Simulation summary

We ran r2SCAN+D3(BJ)-ATM on AlGa5Ti4Zn2 (Cm, No. 8) (remark: doubtful: it includes the strain energy of another functional's geometry) and found that its formation energy is -0.48 eV/atom.
We ran HSE06 hybrid DFT on the Au3In4Sb2 (010) surface (Immm, No. 71) (4.7 Å thick) and found that its calculated band gap is 0.00 eV.
When CSe3Ta3 (R-3, No. 148) is calculated with rVV10, the volume is 19.0 Å³/atom.
When a freestanding sheet of AlCl6Co is calculated with HISS, the electron affinity is 4.90 eV.
When RhPdAs (P4/nmm) is calculated with DFT (PBEsol) (remark: without LO-TO splitting), the highest zone-center phonon frequency is 295 cm-1.
When a neutral Mo-on-Ga antisite in Mo6PtGa (Pm-3) (32-atom cell, from the pure elements) is calculated with DFT (PBEsol), the formation energy is 1.43 eV.
We ran vdW-DF-cx on the BiLuO2 (11-20) surface (R-3m, No. 166) (3.4 Å thick) and found that its surface energy is 1.09 J/m2.
When a (10-11) slab of BaFe2H6 (≈9-Å-thick layer with the outermost H substituted by Cl, indices in the ordered crystal's lattice basis) is calculated with vdW-DF-cx (remark: doubtful: the cells may differ in a second way, such as a distortion that only some of them made, so their differences needn't come from the stated change), the work function is 4.68 eV.
We ran r2SCAN+rVV10 on the tetragonal yttrium dicarbide (001) surface (I4/mmm, No. 139) (12.3 Å thick) and found that its surface energy is 1.32 J/m2.
When the CuFeZr3 (100) surface (C2/m, No. 12) (3.9 Å thick) is calculated with r2SCAN+rVV10, the density of states within about 0.2 eV of the Fermi level is 1.109 states/eV per atom.
When half-Heusler MnRhSb is calculated with r2SCAN meta-GGA, the density of states within about 0.2 eV of the Fermi level is 0.585 states/eV per atom, the mean Fermi velocity is 5.755 10⁵ m/s, the spin polarisation near the Fermi level is 3.83 % and the largest spin moment on one atom is 4.031 μB.
When Bi8ClSe5 (R3m, No. 160) (middle one of the dopant pairs) is calculated with rVV10, the interaction energy of the pair (negative for attraction) is 0.375 eV.
When CuFe2MnTe4 (P-42m, No. 111) is calculated with DFT (PBEsol) (remark: not the ground state), the formation energy is 0.07 eV/atom.
When the RbSe2Ti (001) surface (C2/c, No. 15) (11.0 Å thick) is calculated with r2SCAN meta-GGA, the net magnetic moment is 0.25 μB/atom.
When the L1₂-ordered AgPt3 (311) surface (4.8 Å thick) is calculated with HSE06 hybrid DFT, the work function is 5.50 eV.
When Cl on the S site (Cl_S) (next to 6 Ca) in Ca2MgS3 (P-3m1, No. 164) (substitution level 1/12) is calculated with HSE12s (remark: doubtful), the net spin moment of the cell is 0.500 μB and the largest spin moment on one atom is 0.021 μB.
We ran HSE03 on a (101) slab of Cu4Ni2Y (≈8-Å-thick layer with the outermost Cu substituted by Ag, indices in the ordered crystal's lattice basis) and found that its density of states within about 0.2 eV of the Fermi level is 0.385 states/eV per atom.
We ran DFT-LDA on the (110) surface of BeCN2 (I-42d) (5.4 Å film) (remark: doubtful: it includes the strain energy of another functional's geometry) and found that its surface energy is 0.59 J/m2.
We ran r2SCAN meta-GGA on a neutral Ca vacancy (V_Ca) in CaGePd2Si (P4/nmm, No. 129) (30-atom supercell) and found that its density of states within about 0.4 eV of the Fermi level is 0.466 states/eV per atom.
When vanadium on the Mo site in MoW4 (I4/m, No. 87) (substitution level 1/5) is calculated with r2SCAN meta-GGA, the substitution energy is -0.49 eV.
We ran DFT (PBEsol) on the (001) surface of CaMnF6 (Fm-3m) (8.1 Å film) and found that its net magnetic moment is 0.38 μB/atom.
When a neutral S vacancy (V_S) in dititanium trisulfide (P-31c, No. 163) (40-atom supercell) is calculated with r2SCAN meta-GGA, the density of states within about 0.4 eV of the Fermi level is 0.593 states/eV per atom.
When the AuBiSr (11-20) surface (P-6m2, No. 187) (11.9 Å thick) is calculated with r2SCAN+D3(BJ)-ATM, the density of states within about 0.2 eV of the Fermi level is 0.300 states/eV per atom.
When the nickel monoselenide (101) surface (P42/mnm, No. 136) (9.3 Å thick) is calculated with DFT (PBEsol), the calculated band gap is 0.00 eV.
When Cu2FePt (I-4m2, No. 119) is calculated with EAM (force field) (remark: without LO-TO splitting), the highest zone-center phonon frequency is 271 cm-1.
We ran r2SCAN meta-GGA on Ag2InS4Tl (I-4, No. 82) (remark: doubtful: the gap is so narrow that the bands may be inverted) and found that its hole mass (harmonic mean over directions) is 0.144 m_e.
We ran r2SCAN+SOC on W on the Pt site (W_Pt) in NiAs-type PtSn (P63/mmc, No. 194) (substitution level 1/16) (remark: doubtful) and found that its substitution energy is 3.28 eV.
We ran DFT (PBEsol) on Cl substituting for I (3-fold site) in Zr6CI12 (R-3) (1 in 24) and found that its calculated widest gap near the Fermi level is 0.943 eV and its calculated gap between filled and empty levels is 0.241 eV.
When the (100) surface of Hf2Co2Zn (Immm) (8.0 Å film) is calculated with r2SCAN meta-GGA, the surface energy is 2.17 J/m2.
When Y substituting for Sc (site 2 of 2) in Sc6As5Te (C2/m) (1 in 18) is calculated with r2SCAN meta-GGA, the substitution energy is -0.31 eV.
We ran r2SCAN-L on the vanadium monoboride (001) surface (Pnma, No. 62) (6.4 Å thick) (remark: doubtful: it includes the strain energy of another functional's geometry) and found that its surface energy is 3.94 J/m2.
We ran HSE06 hybrid DFT on a neutral Pd vacancy (V_Pd) (site 2 of 3) in AgAu2Pd5 (Pbam, No. 55) (32-atom supercell) and found that its density of states within about 0.4 eV of the Fermi level is 0.571 states/eV per atom.